Compound  Case  Method  Remark  Initial-state oxygen 1s core-electron binding energy minus its mean value in the film without defects [eV]  Initial-state O 1s core-level shift (CLS) from the same atom's binding energy in the pristine structure [eV]
amorphous mixed oxide of indium, gallium and zinc in the atomic proportions 1:4:1  O atom (bonded to 2 In and 2 Ga; 3.39 Å from the defect) at an O vacancy (charge 0; the missing O was bonded to 3 In and 1 Ga; nearest metals Ga at 1.6 Å, In at 1.8 Å, In at 2.6 Å, In at 2.7 Å and Ga at 3.2 Å)  r2SCAN meta-GGA  not checked against measurements; a learned potential made the glass; with the core hole its sign may differ  0.77  0.09
non-crystalline Ga-Zn oxide of metal composition Ga:Zn = 5:1  O atom (bonded to 2 Ga; to 2 Ga and 1 Zn without the defect; 3.84 Å from the defect) at interstitial H (charge -1; as a hydroxyl; nearest metals Ga at 2.3 Å, Ga at 2.4 Å, Ga at 2.6 Å, Ga at 2.7 Å and Zn at 3.1 Å)  r2SCAN meta-GGA  not checked against measurements; a learned potential made the glass; metals trap two of the electrons; without the cell's charged background, about 0.2 eV higher per unit of positive charge; with the core hole its sign may differ  -0.54  -0.09
amorphous mixed oxide of indium, gallium and zinc in the atomic proportions 2:3:1  O atom (bonded to 2 In, 1 Ga and 1 Zn; 2.76 Å from the defect) at an O vacancy holding two H (charge 0; as two H on metals; the missing O was bonded to 1 In and 2 Ga; nearest metals Ga at 2.0 Å, In at 2.1 Å, Ga at 2.5 Å, In at 3.0 Å and Ga at 3.4 Å)  r2SCAN meta-GGA  not checked against measurements; a learned potential made the glass; with the core hole its sign may differ  -0.65  0.10
amorphous Ga-Zn oxide (Ga:Zn = 1:1)  O atom (bonded to 1 Ga and 2 Zn; to 1 Ga and 3 Zn without the defect; 2.98 Å from the defect) at an O vacancy (charge +2; the missing O was bonded to 1 Ga and 2 Zn; nearest metals Ga at 2.3 Å, Zn at 2.4 Å, Zn at 2.9 Å, Ga at 2.9 Å and Ga at 3.1 Å)  r2SCAN meta-GGA  not checked against measurements; a learned potential made the glass; without the cell's charged background, about 0.2 eV higher per unit of positive charge; with the core hole its sign may differ  -0.22  -0.14
non-crystalline In-Ga oxide of metal composition In:Ga = 2:1  O atom (bonded to 2 In and 1 Ga; 3.21 Å from the defect) at an O vacancy holding one H (charge -1; as H on metal; the missing O was bonded to 1 In and 2 Ga; nearest metals Ga at 1.7 Å, Ga at 1.9 Å, In at 1.9 Å, In at 3.2 Å and In at 3.3 Å)  r2SCAN meta-GGA  not checked against measurements; a learned potential made the glass; it may ionize in a larger cell; metals trap two of the electrons, and in HSE06 such forms are almost never as stable as charge +1; without the cell's charged background, about 0.2 eV higher per unit of positive charge; with the core hole its sign may differ  -0.38  -0.11
amorphous In-Zn oxide (In:Zn = 1:1)  O atom (of a hydroxyl; neighbours Zn at 2.13 Å (which has 4 O), In at 2.24 Å (6 O), In at 2.40 Å (5 O); H at 0.990 Å; 0.99 Å from the defect) at interstitial H (charge +1; as a hydroxyl; nearest metals Zn at 2.2 Å, In at 2.6 Å, In at 2.7 Å, In at 2.7 Å and In at 2.9 Å)  r2SCAN meta-GGA  not checked against measurements; a learned potential made the glass; without the cell's charged background, about 0.2 eV higher per unit of positive charge; with the core hole its sign may differ  0.65  0.79
amorphous mixed oxide of indium, gallium and zinc in the atomic proportions 1:3:2  O atom (bonded to 1 Ga and 3 Zn; 3.92 Å from the defect) at interstitial H (charge +1; as a hydroxyl; nearest metals Zn at 2.4 Å, In at 2.5 Å, Zn at 2.6 Å, Ga at 2.8 Å and Zn at 3.5 Å)  r2SCAN meta-GGA  not checked against measurements; a learned potential made the glass; without the cell's charged background, about 0.2 eV higher per unit of positive charge; with the core hole its sign may differ  0.01  0.12
amorphous mixed oxide of indium, gallium and zinc in the atomic proportions 4:1:1  O atom (bonded to 2 In and 1 Ga; 2.85 Å from the defect) at an O vacancy with one H 3.2 Å away (charge -1; as H on metal; the missing O was bonded to 2 In, 1 Ga and 1 Zn; the metals nearest to the vacant site are Ga at 1.5 Å, In at 1.9 Å, In at 2.1 Å, Ga at 3.7 Å and In at 3.8 Å)  r2SCAN meta-GGA  not checked against measurements; a learned potential made the glass; it may ionize in a larger cell; metals trap two of the electrons, and in HSE06 such forms are almost never as stable as charge +1; includes a lasting rearrangement of the glass; without the cell's charged background, about 0.2 eV higher per unit of positive charge; with the core hole its sign may differ  -0.29  0.07
non-crystalline Ga-Zn oxide of metal composition Ga:Zn = 1:5  O atom (bonded to 4 Zn; 3.21 Å from the defect) at an O vacancy (charge 0; the missing O was bonded to 4 Zn; nearest metals Zn at 1.3 Å, Zn at 1.7 Å, Zn at 1.8 Å, Zn at 2.9 Å and Zn at 3.5 Å)  r2SCAN meta-GGA  not checked against measurements; a learned potential made the glass; with the core hole its sign may differ  -0.05  -0.01
amorphous InGaZnO4 with a low mass density of 5.53 g cm⁻³  O atom (neighbours Ga at 1.81 Å (which has 4 O), Ga at 1.83 Å (4 O), In at 2.26 Å (3 O); 2.77 Å from the defect) at an O vacancy with one H 2.5 Å away (charge -1; as H on metal; the missing O was bonded to 4 In; the metals nearest to the vacant site are In at 1.9 Å, In at 2.0 Å, In at 2.5 Å, In at 2.7 Å and Ga at 3.6 Å)  r2SCAN meta-GGA  not checked against measurements; a learned potential made the glass; metals trap two of the electrons, and in HSE06 such forms are almost never as stable as charge +1; includes a lasting rearrangement of the glass; without the cell's charged background, about 0.2 eV higher per unit of positive charge; with the core hole its sign may differ  0.04  -0.66
non-crystalline In-Zn oxide of metal composition In:Zn = 1:2  O atom (bonded to 2 In and 2 Zn; 2.60 Å from the defect) at an O vacancy (charge +2; the missing O was bonded to 2 In and 2 Zn; nearest metals Zn at 2.2 Å, In at 2.5 Å, In at 2.6 Å, Zn at 2.7 Å and Zn at 3.1 Å)  r2SCAN meta-GGA  not checked against measurements; a learned potential made the glass; without the cell's charged background, about 0.2 eV higher per unit of positive charge; with the core hole its sign may differ  0.38  0.55
non-crystalline In-Zn oxide of metal composition In:Zn = 2:1  O atom (bonded to 3 In; 3.44 Å from the defect) at an O vacancy holding one H (charge +1; as H on metal; the missing O was bonded to 3 In; nearest metals In at 2.0 Å, In at 2.3 Å, In at 2.4 Å, In at 3.1 Å and In at 3.2 Å)  r2SCAN meta-GGA  not checked against measurements; a learned potential made the glass; the structure isn't a minimum in HSE06; without the cell's charged background, about 0.2 eV higher per unit of positive charge; with the core hole its sign may differ  0.27  0.04